Calculated properties

Task: estimate the r²SCAN result for Si2N2O (Cmc21) (sinoite, c < b < a, (100) plane sheared along [001], other stress components allowed to relax).
Answer: interatomic distance of the most elongated Si-O neighbor pair at 33.2% applied shear strain 1.697 Å, interatomic distance of the most elongated Si-O neighbor pair at 34.1% applied shear strain 1.706 Å and interatomic distance of the most elongated Si-O neighbor pair at 35% applied shear strain 1.721 Å